At the HSE06 level, Ti on Si's site next to interstitial C in 4H-SiC [P63mc] (4H polytype, charge +1, spin 1/2, on the quasi-cubic site of Si, about Cs symmetry, nucleus: Si with 4 C at 1.84 to 1.89 Å, 3.26 Å from the atom with the most spin, mean of 2 alike) (remark: this charge is never the stable one; the isotropic part lacks core polarization) shows a ²⁹Si A-tensor principal component of least magnitude of -7.51 MHz, an intermediate-magnitude principal value of the ²⁹Si hyperfine tensor of -7.82 MHz and a ²⁹Si principal hyperfine coupling constant of largest magnitude of -9.87 MHz.